{"formula": "C₄NbTaV₂", "sg": "C2/m, No. 12", "xc": "DFT-PBEsol", "mean distance from the Nb site to its 6 nearest neighbours [Å]": 2.194}
{"formula": "NbS₈Ti₂V", "sg": "P2/m, No. 10", "xc": "DFT-PBEsol", "mean distance from the Nb site to its 6 nearest neighbours [Å]": 2.427}
{"formula": "NbO₈Ti₂V", "sg": "Cm, No. 8", "xc": "DFT-r2SCAN", "mean distance from the Nb site to its 6 nearest neighbours [Å]": 1.998}
{"formula": "MoNbS₄", "sg": "Pm, No. 6", "xc": "PBE+D3(BJ)", "mean distance from the Nb site to its 6 nearest neighbours [Å]": 2.445}
{"formula": "Nb3MoS5Se3", "sg": "Pm", "xc": "PBE+D3(BJ)", "mean distance from the Nb site to its 6 nearest neighbours [Å]": 2.493}
{"formula": "Ti2NbMoC4", "sg": "P2/m", "xc": "DFT-r2SCAN", "mean distance from the Nb site to its 6 nearest neighbours [Å]": 2.207}
{"formula": "CrN₄Nb₂Ti", "sg": "P2/m, No. 10", "xc": "DFT-PBE", "mean distance from the Nb site to its 6 nearest neighbours [Å]": 2.215}
{"formula": "NbO₄Zr", "sg": "C2/m, No. 12", "xc": "DFT-PBEsol", "mean distance from the Nb site to its 6 nearest neighbours [Å]": 2.060}
{"formula": "NbPtS₂Se₂", "sg": "P2/m, No. 10", "xc": "PBE+D3(BJ)", "mean distance from the Nb site to its 6 nearest neighbours [Å]": 2.516}
{"formula": "Mo₃NbS₆Se₂", "sg": "Pm, No. 6", "xc": "r2SCAN+D3(BJ)", "mean distance from the Nb site to its 6 nearest neighbours [Å]": 2.479}
{"formula": "NbPt₂Te₆", "sg": "C2/m, No. 12", "xc": "DFT-PBEsol", "mean distance from the Nb site to its 6 nearest neighbours [Å]": 2.790}
{"formula": "NbMo3S4Se4", "sg": "Pm", "xc": "PBE+D3(BJ)", "mean distance from the Nb site to its 6 nearest neighbours [Å]": 2.485}
{"formula": "NbPtS₄", "sg": "P2/m, No. 10", "xc": "PBE+D3(BJ)", "mean distance from the Nb site to its 6 nearest neighbours [Å]": 2.472}
{"formula": "NbSe₆SnTi", "sg": "Cm, No. 8", "xc": "PBE+D3(BJ)", "mean distance from the Nb site to its 6 nearest neighbours [Å]": 2.598}
{"formula": "HfNbO₈Ti₂", "sg": "C2/m, No. 12", "xc": "DFT-PBEsol", "mean distance from the Nb site to its 6 nearest neighbours [Å]": 1.998}
{"formula": "Nb₂STe₇W₂", "sg": "Cm, No. 8", "xc": "rev-vdW-DF2", "mean distance from the Nb site to its 6 nearest neighbours [Å]": 2.759}
{"formula": "HfW2NbO8", "sg": "P2/m", "xc": "DFT-PBEsol", "mean distance from the Nb site to its 6 nearest neighbours [Å]": 2.077}
{"formula": "NbMoWTiO8", "sg": "Pm", "xc": "DFT-PBEsol", "mean distance from the Nb site to its 6 nearest neighbours [Å]": 2.043}
{"formula": "HfNb₃O₈", "sg": "C2/m, No. 12", "xc": "DFT-PBE", "mean distance from the Nb site to its 6 nearest neighbours [Å]": 2.061}
{"formula": "NbMo3Se2Te6", "sg": "Cm", "xc": "rev-vdW-DF2", "mean distance from the Nb site to its 6 nearest neighbours [Å]": 2.738}